Compound  System  Theory  Remark  Base-10 logarithm of the reaction probability per incident gas molecule at 300 °C, if not blocked by the layer
the reaction chd* → cyclo[CH2CHCHCHCHCH]* + H* on Mo(110) precovered with 10.7 CO per nm²  1.12 nm² cell, chd: 1,3-cyclohexadiene  harmonic transition-state theory on r2SCAN+rVV10//rev-vdW-DF2  the same calculation in rev-vdW-DF2 missed its lab check on clean surfaces' barriers; any barrier to entering the layer is left out; may be too fast, as any rise to the separated fragments isn't counted  -0.2
Rh(CH2CHCH2)(CO)2(ads) → Rh(CH2CHCH)(CO)2(ads) + H(ads) on Rh(211) at a CO precoverage of 7.5 nm⁻²  supercell area of 1.07 nm²  harmonic transition-state theory on rev-vdW-DF2  this method missed its lab check on clean surfaces' barriers; the barrier may be too high, as the path starts above the reactants' lowest state; the layer rearranges into a higher form than its reference, and a lower one may exist; may be too fast, as any rise to the separated fragments isn't counted  0.0
the reaction CH3CH2OH* → CH3CH2O* + H* on Ir(111) precovered with 2.9 CH2CHCH2 per nm²  1.03 nm² cell  harmonic transition-state theory on rev-vdW-DF2  this method missed its lab check on clean surfaces' barriers; any barrier to entering the layer is left out  -3.7
the reaction HCOOH* → HCOO* + H* on Ru(0001) precovered with 4.9 C2H5 per nm²  1.02 nm² cell  harmonic transition-state theory on r2SCAN+rVV10//rev-vdW-DF2  the same calculation in rev-vdW-DF2 missed its lab check on clean surfaces' barriers; the layer has a lower arrangement that the search missed; the search may have missed a lower arrangement of the layer; any barrier to entering the layer is left out  0.0